ScAl3N4 (Pm-3m) by r2SCAN (remark: doubtful: it includes the strain energy of another functional's geometry) => alloy formation enthalpy from the Fm-3m parent compounds ScN and AlN 178.3 meV per atom